{"formula": "SnHgS2", "sg": "P-3m1", "xc": "hybrid DFT (HSE06)", "calculated energy band gap [eV]": 0.51}